According to r2SCAN with semicore states, a Ga atom (bonded to 4 O at 1.82 to 1.89 Å) (the highest in coupling of 4 such) in amorphous indium-gallium oxide (1:5 In:Ga) (defect-free, quenched sample 4) (remark: such values missed their lab check; a learned potential made the glass) has a C_Q(⁷¹Ga) of 18.4 MHz.
At the LAK on r2SCAN geometries level, a Ga atom (bonded to 5 O at 1.90 to 1.98 Å) in amorphous gallium-zinc oxide (5:1 Ga:Zn) (defect-free, quenched sample 3) (remark: such values missed their lab check; a learned potential made the glass) shows a C_Q(⁷¹Ga) of -13.9 MHz.